DFT results

alpha-VSO5 (space group P4/n), spins alternating (100) planes / r2SCAN+rVV10 (remark: doubtful: it includes the strain energy of another functional's geometry) / ΔE with respect to the FM-initialized state 3.10 meV per V atom
ZrVPt2Si2 (space group Pmn2_1, #31), ferromagnetic (001) sheets with alternating magnetization / LAK (remark: doubtful: it includes the strain energy of another functional's geometry) / ΔE with respect to the FM-initialized state -0.36 meV per V atom